Q: What does harmonic transition-state theory on optB88-vdW//rev-vdW-DF2 give for the elementary step CH2C(CH2)NCCH2* → CH2CNCCH2* + CH2* on CoSi2(110) with mixed Co/Si termination (remark: the same calculation in rev-vdW-DF2 missed its lab check on barriers)?
A: The log10 of the forward rate constant in s⁻¹ at 200 °C is -1.1, the log10 of the forward rate constant in s⁻¹ at 300 °C is 1.5, the log10 of the forward rate constant in s⁻¹ at 400 °C is 3.2 and the log₁₀(k_−1/s⁻¹), reverse step, per site with θ = 1 for each reacting adsorbate, T = 300 °C is -0.5.

Task: estimate the DD-r2SCAN result for a complex of a C atom occupying a Si lattice site and interstitial F (C_{Si}–F_{i}) in alpha-quartz silica [P3221] (total magnetic moment 1 μB for q = -2 and 0 μB for q = -3) (remark: it has rearranged away from the named sites; a lower electronic state was found; the pair isn't bound at some charges; an unsure charge correction; such values missed their lab check).
Answer: vertical photoionisation energy for electron release from charge state -3 5.40 eV and E_em for hole capture at q = -3 (vertical, if radiative) 5.19 eV

Q: What does r2SCAN meta-GGA give for Hf on Si's site near the interface of SiO2 on Si0.75Ge0.25(001) strained to Si (within a-SiO2, 1.4 Å beyond interface 1, first shell of 4 O) (remark: one site in one model; shallow levels aren't counted)?
A: The stable charge state for E_F from E_V to E_C in Si0.75Ge0.25 is 0.00 e.

Q: What does RPBE//r2SCAN+rVV10 give for the etch step (*Ge)GeF3 + *Ge-F → *Ge + *Ge + GeF4(g) (GeF4 leaving, with a neighbour's F; once the site has reacted with 2 F2) on F-covered Ge(110) with one adatom bound to each topmost Ge (1.36 nm² surface cell) (remark: r2SCAN+rVV10 missed its lab check on desorption; a better way to the gas may need less; may include the relief of strain in an etched pit; other bonds change too)?
A: The E_des of the gaseous product is -1.25 eV.